With r²SCAN+rVV10, we obtain for Sr at the Mg position in ZnMgSe2 [No. 115] (alloy with ordered site occupancies) a Sr–Se nearest-neighbour bond length for charge +1 of 2.89 Å and an off-center displacement of Sr (charge state +1) of 0.36 Å.